Q: What does PBEsol give for a neutral missing Si atom (next to 2 Co, 4 Ni and 2 Si) in NiCoSi2 (space group Pmc21, no. 26) (32-atom simulation cell, with respect to the elemental phases)?
A: The E_form is 3.33 eV.

Task: estimate the PBE result for a (110) slab of L10 PtNi (space group P4/mmm, no. 123) (3.8 Å thick film).
Answer: average DOS within approximately ±0.2 eV of the Fermi level 1.545 states/eV per atom, DOS spin polarization near E_F -61.28 % and largest on-site spin moment 0.864 μ_B

Q: What does SevenNet-0 (machine-learned potential) give for MgZn2O3 (space group Imm2)?
A: The enthalpy of formation is -1.86 eV per atom.

Task: estimate the PBE result for AlGa4P5 (space group Imm2, no. 44) (remark: without LO-TO splitting).
Answer: top zone-centre optical mode 428 cm-1

Task: estimate the PBE result for Ni3PtGe2Si2 (space group Pm, no. 6).
Answer: average DOS within approximately ±0.4 eV of the Fermi level 0.331 states/eV per atom

Task: estimate the PET-MAD-S 1.6 (machine-learned potential) result for Zn5Li (space group P-62m, no. 189).
Answer: enthalpy of formation -0.15 eV per atom

Task: estimate the LDA result for AlGaAs2 (space group P4/mmm).
Answer: bulk modulus 92 GPa

Task: estimate the PBEsol result for a (11-20) slab of rhombohedral bismuth (space group R-3m, no. 166) (9.1 Å thick film).
Answer: average distance from each atom to its closest neighbor 3.027 Å, film thickness measured between the outermost atomic centers 6.563 Å and shortest nearest-neighbor distance 3.023 Å

Q: What does r²SCAN give for neutral Li in an interstitial position in PbSiC2 (space group P3m1, no. 156) (supercell of 36 atoms) (remark: doubtful)?
A: The net spin magnetisation per cell is 0.000 μ_B and the largest on-site spin moment is 0.000 μ_B.

Task: estimate the PBE result for a two-dimensional (2D) nanosheet of SnSb2S2Te2 (with -0.5% equibiaxial strain applied in the sheet plane) (remark: doubtful).
Answer: E_vac − E_VBM 4.36 eV

Task: estimate the PBE result for geikielite (magnesium titanate) (space group R-3, no. 148).
Answer: crystallographic density D_x 3.788 g/cm3, average distance from each atom to its closest neighbor 1.915 Å, lattice parameter along the a axis 5.100 Å and Mg–neighbour distance averaged over the 6 closest atoms 2.123 Å
As measured, it has a density of 4 g/cm³ and a = 5.054, c = 13.905 Å (geikielite, powder, 298 K, after cooling from 890 C, X-ray diffraction).

Q: What does r²SCAN give for a (110) slab of L10 CuNi (3.5 Å thick film)?
A: The workfunction is 4.83 eV.

Q: What does LDA give for the (001) surface of TiNbN2 (space group I41/amd) (6.5 Å film)?
A: The workfunction is 3.10 eV.

Q: What does LAK give for substitutional Co on the Si site (site 4 of 5) in SnSi13 (space group R3, no. 146) (1 in every 26 substituted) (remark: doubtful: it includes the strain energy of another functional's geometry)?
A: The energy of substitution is 2.39 eV.

Q: What does vdW-DF-C09 give for a (110) slab of bcc vanadium (12.6 Å thick film)?
A: The surface energy σ is 3.05 J/m^2.
As measured, V (bcc, Im-3m) has a mean surface energy of 2.5 J/m².

Task: estimate the PBE result for a neutral Ru antisite on the Nb site in AlRu2Nb (space group P4/mmm, no. 123) (supercell of 32 atoms).
Answer: average outward displacement of the defect's nearest neighbors 0.032 Å and largest displacement magnitude among host-lattice atoms 0.125 Å

Q: What does PBEsol give for a neutral Ga-on-Mg antisite in inverse spinel MgGa2O4 (space group Imma) (28-atom cell, from the pure elements)?
A: The E_form is 3.40 eV.

Q: What does PBEsol give for Ta2Ba3O8 (space group R-3m, no. 166)?
A: The effective mass of electrons is 0.42 m_0.

Q: What does PBE+D3(BJ) give for neutral H in an interstitial position in Sn2GeSi (space group P3m1, no. 156) (36-atom supercell at -0.75% equibiaxial strain parallel to (0001), pure elements as reservoirs) (remark: doubtful: it includes the strain energy of another functional's geometry)?
A: The E_form is 1.03 eV.

Task: estimate the r2SCAN+D3(BJ) result for a neutral Ga antisite on the B site in GaBSb2 (space group P-4m2, no. 115) (64-atom simulation cell, with respect to the elemental phases) (remark: doubtful: it includes the strain energy of another functional's geometry).
Answer: E_form -1.85 eV

Q: What does PBE+D3(BJ) give for a sheet of SnSSe (space group P3m1) (4 layers) (remark: doubtful)?
A: The E_vac − E_CBM is 5.54 eV.

Task: estimate the LDA result for a two-dimensional (2D) nanosheet of 4H-tin disulfide (5-layer) (remark: doubtful).
Answer: E_vac − E_VBM 6.48 eV
As measured, SnS2 (P-3m1) has an ionisation energy of 6.44 eV (single crystal, 300 K, slight surface contamination, possible band bending, XPS).

Task: estimate the r²SCAN result for a (11-20) slab of δ-tungsten mononitride (5.7 Å thick film).
Answer: surface energy σ 1.82 J/m^2

Q: What does rev-vdW-DF2 give for a (11-20) slab of Cs6O2ICl (space group P-6m2, no. 187) (16.2 Å thick film) (remark: doubtful: it includes the strain energy of another functional's geometry)?
A: The surface energy σ is 0.14 J/m^2.